Crystal; Symmetry; System; Method; Remark; Result
zinc-blende InP; F-43m; Rh on In's site, in its lowest form at each charge; hybrid DFT (HSE06); the spin is unsure; "transition level above the valence band top at a hydrostatic volume change of -1.5% (0/-1) 0.802 eV; transition level above the valence band top at a hydrostatic volume change of +1.5% (0/-1) 0.772 eV; transition level above the valence band top at -2% biaxial strain in the (001) plane in the most favourable orientation (0/-1) 0.803 eV; transition level above the valence band top at +2% biaxial strain in the (001) plane in the most favourable orientation (0/-1) 0.769 eV; transition level above the valence band top at -1% strain under uniaxial stress along [110] in the most favourable orientation (0/-1) 0.779 eV; transition level above the valence band top at +1% strain under uniaxial stress along [110] in the most favourable orientation (0/-1) 0.783 eV"
wurtzite GaN; -; B substituting for Ga paired with Fe substituting for Ga (BGa–FeGa), lowest-energy configuration for each charge state; hybrid DFT (HSE06); not checked against measurements; "transition level above the valence band top at a hydrostatic volume change of -1.5% (+1/0) 0.161 eV; transition level above the valence band top at a hydrostatic volume change of +1.5% (+1/0) 0.377 eV; transition level above the valence band top at +2% biaxial strain in the (001) plane (+1/0) 0.487 eV; transition level above the valence band top at -1% strain under uniaxial stress along [100] in the most favourable orientation (+1/0) 0.221 eV; transition level above the valence band top at +1% strain under uniaxial stress along [100] in the most favourable orientation (+1/0) 0.317 eV"
4H-SiC; P63mc; C on Si's site next to Sc on Si's site, in its lowest form at each charge; hybrid DFT (HSE06); "its two charges lie on unlike sites or axes; not checked against measurements"; "transition level above the valence band top at a hydrostatic volume change of -1.5% (0/-1) 1.036 eV; transition level above the valence band top at a hydrostatic volume change of +1.5% (0/-1) 1.242 eV; transition level above the valence band top at -2% biaxial strain in the (001) plane (0/-1) 0.758 eV; transition level above the valence band top at +2% biaxial strain in the (001) plane (0/-1) 1.385 eV; transition level above the valence band top at -1% strain under uniaxial stress along [100] in the most favourable orientation (0/-1) 1.085 eV; transition level above the valence band top at +1% strain under uniaxial stress along [100] in the most favourable orientation (0/-1) 1.187 eV"
rhombohedral perovskite LaAlO3; -; Ca substituting for La paired with the O vacancy (CaLa–VO), lowest-energy configuration for each charge state; hybrid DFT (HSE06); "rough, as the host's stress is far from linear; the supercell may bias an open shell's anisotropy; not checked against measurements"; "transition level above the valence band top at a hydrostatic volume change of -1.5% (+1/0) 3.807 eV; transition level above the valence band top at a hydrostatic volume change of +1.5% (+1/0) 3.820 eV; transition level above the valence band top at +2% biaxial strain in the (001) plane (+1/0) 3.750 eV; transition level above the valence band top at -1% strain under uniaxial stress along [100] in the most favourable orientation (+1/0) 3.729 eV; transition level above the valence band top at +1% strain under uniaxial stress along [100] in the most favourable orientation (+1/0) 3.782 eV"
cubic BN; -; S substituting for N paired with Si substituting for B (SN–SiB), lowest-energy configuration for each charge state; hybrid DFT (HSE06); "the pair may not be bound; not checked against measurements"; "transition level above the valence band top at a hydrostatic volume change of -1.5% (+1/0) 4.799 eV; transition level above the valence band top at a hydrostatic volume change of +1.5% (+1/0) 4.643 eV; transition level above the valence band top at -2% biaxial strain in the (001) plane in the most favourable orientation (+1/0) 4.435 eV; transition level above the valence band top at +2% biaxial strain in the (001) plane in the most favourable orientation (+1/0) 4.223 eV; transition level above the valence band top at -1% strain under uniaxial stress along [110] in the most favourable orientation (+1/0) 4.596 eV; transition level above the valence band top at +1% strain under uniaxial stress along [110] in the most favourable orientation (+1/0) 4.529 eV"
CuAu-I ordered In0.5Ga0.5As; #115; Sb substituting for Ga (SbGa), ordered alloy, lowest-energy configuration for each charge state; hybrid DFT (HSE06); not checked against measurements; "transition level above the valence band top at a hydrostatic volume change of -1.5% (+2/+1) 0.527 eV; transition level above the valence band top at a hydrostatic volume change of +1.5% (+2/+1) 0.507 eV; transition level above the valence band top at -2% biaxial strain in the (001) plane (+2/+1) 0.480 eV; transition level above the valence band top at -1% strain under uniaxial stress along [100] of the tetragonal cell (+2/+1) 0.459 eV; transition level above the valence band top at +1% strain under uniaxial stress along [100] of the tetragonal cell (+2/+1) 0.473 eV"
monoclinic HfO2; P21/c; Al on Hf's site next to Ta on Hf's site, in its lowest form at each charge; hybrid DFT (HSE06); "the pair may not be bound; the supercell may bias an open shell's anisotropy; its two charges lie on unlike sites or axes; not checked against measurements"; "transition level above the valence band top at a hydrostatic volume change of -1.5% (-1/-2) 5.448 eV; transition level above the valence band top at a hydrostatic volume change of +1.5% (-1/-2) 5.317 eV; transition level above the valence band top at -2% biaxial strain in the (001) plane (-1/-2) 5.563 eV; transition level above the valence band top at +2% biaxial strain in the (001) plane (-1/-2) 5.200 eV; transition level above the valence band top at -1% strain under uniaxial stress along [100] (-1/-2) 5.448 eV; transition level above the valence band top at +1% strain under uniaxial stress along [100] (-1/-2) 5.301 eV"
zinc-blende GaP; F-43m; Cd on Ga's site next to a vacancy of Ga, in its lowest form at each charge; hybrid DFT (HSE06); "the pair may not be bound; not checked against measurements"; "transition level above the valence band top at a hydrostatic volume change of -1.5% (-2/-3) 1.401 eV; transition level above the valence band top at a hydrostatic volume change of +1.5% (-2/-3) 1.267 eV; transition level above the valence band top at -2% biaxial strain in the (001) plane in the most favourable orientation (-2/-3) 1.484 eV; transition level above the valence band top at +2% biaxial strain in the (001) plane in the most favourable orientation (-2/-3) 1.168 eV; transition level above the valence band top at -1% strain under uniaxial stress along [110] in the most favourable orientation (-2/-3) 1.404 eV; transition level above the valence band top at +1% strain under uniaxial stress along [110] in the most favourable orientation (-2/-3) 1.317 eV"